## cubic ordered ZnTe0.25S0.75 (P-43m)
HSE06 results
remark: doubtful: it includes the strain energy of another functional's geometry
alloy formation enthalpy from the F-43m parent compounds ZnS and ZnTe: 51.84 meV/atom

## La2PdGe2 (C2/m), neutral Ge-on-Pd antisite, 30-atom cell, from the pure elements
PBEsol results
formation energy E_f: 0.61 eV

## trigonal SnGe5 (P-3m1), neutral vacancy on the Ge sublattice (site 3 of 5), 36-atom cell, Sn-rich
r2SCAN results
remark: doubtful
formation energy E_f: 2.32 eV

## tetragonal Sr4BiTe2Br (I4/mmm), (100) surface plane, 16.4 Å film
HISS+SOC results
calculated VBM–CBM gap: 1.39 eV

## monoclinic ordered Mg0.25Cd0.75Te (Pm), In-on-Cd substitution (site 3 of 3), 1 in 12
TM results
remark: doubtful: the moment doesn't fit the electron count, so bands are partly filled on this k-mesh
calculated largest spacing between adjacent energy levels near the Fermi level: 0.989 eV
calculated E_gap (HOMO-LUMO): 0.000 eV

## triclinic CuGaCl2I2 (P1), neutral vacancy on the I sublattice (site 2 of 2), 36-atom cell
r2SCAN results
calculated largest spacing between adjacent energy levels near the Fermi level: 1.026 eV
calculated E_gap (HOMO-LUMO): 1.026 eV

## La4GeBiTe2 (P2/m)
HISS results
density of electronic states g(E) within roughly 0.4 eV on either side of the Fermi level: 0.270 states/eV per atom

## PtNi2CuAl4 (P4mm), Ge substituting for Al (next to 6 Al and 8 Ni), 1 in 16
r2SCAN+SOC results
substitution energy: 1.26 eV

## AlIn2GaTeSeS2 (Pm)
AM05 results
hole effective mass (harmonic mean over directions): 0.585 mₑ

## Ag2Cu7 (P-31m), (11-20) surface, 6.8 Å film
EAM (force field) results
γ_surf: 1.41 J m-2

## trigonal CsNa2Bi (P-3m1), Te-on-Bi substitution, 1 in 8
PET-OMat-S (machine-learned potential) results
substitution energy: -1.61 eV

## monoclinic NaHClBr (Cm), S-on-Br substitution, 1 in 9
PBEsol+SOC results
total spin moment per cell: 0.999 μ_B
largest local magnetic moment (spin contribution): 0.436 μ_B
maximum absolute local orbital moment: 0.001 μ_B

## BaCo2Ga5 (Immm)
r2SCAN results
cell length a: 4.084 angstrom
b-axis length: 6.881 angstrom
lattice parameter c: 10.60 angstrom
calculated density: 6.730 g cm⁻³
⟨dNN⟩: 2.481 angstrom
smallest interatomic separation: 2.253 angstrom

## delafossite CuAlO2 (R-3m), (11-20) surface, 8.5 Å film
PET-OMat-S (machine-learned potential) results
γ_surf: 1.29 J m-2

## CuBiO3 (Pnma)
MACE-MPA-0 (machine-learned potential) results
bulk modulus K: 76 GPa

## orthorhombic Sr2AgGa (Amm2)
BLYP results
remark: doubtful: it includes the strain energy of another functional's geometry
formation energy per atom: -0.46 eV per atom

## cubic NbRu2Al (Fm-3m), Cr-on-Al substitution, 1 in 8
r2SCAN+rVV10 results
substitution energy: 2.62 eV

## tetragonal YAlSi (I4_1md), (110) surface plane, 5.7 Å film
LDA results
density of electronic states g(E) within roughly 0.2 eV on either side of the Fermi level: 0.510 states/eV per atom

## ordered PtS0.75Se1.25, ultrathin sheet
HSE06 results
remark: doubtful
ionization energy: 6.25 eV

## trigonal ordered Hf0.2Ti0.8S2 (P-3m1), neutral native Ti interstitial, 60-atom cell, from the pure elements
rev-vdW-DF2 results
remark: doubtful: it includes the strain energy of another functional's geometry
formation energy E_f: -2.41 eV

## CaPS3, ultrathin sheet
N12-SX results
calculated largest spacing between adjacent energy levels near the Fermi level: 3.915 eV
calculated E_gap (HOMO-LUMO): 3.915 eV

## CdSnPAs (I212121), Ge substituting for As, 1 in 10
PET-OMat-S (machine-learned potential) results
substitution energy: 0.88 eV

## monoclinic Hf2TiC2 (C2/m), (010) surface plane, 9.2 Å film
r2SCAN+SOC results
remark: doubtful: it includes the strain energy of another functional's geometry
γ_surf: 1.83 J m-2

## orthorhombic IrPdGe2 (Pmn2_1)
PBEsol results
formation energy per atom: -0.45 eV per atom